Calculated properties

Within r2SCAN, LiSbS2 [C2/m] (spin-restricted) is found to have a theoretical energy band gap of 1.7 eV.
Os6Co2La3B6 [Fmmm] was studied in r2SCAN, where its calculated density equals 12.47 g/cm³, its ΔE vs. competing phases equals 122 meV atom⁻¹, its energy of cohesion equals 6.64 eV per atom and its electronic DOS g(EF) equals 0.57 per eV per atom.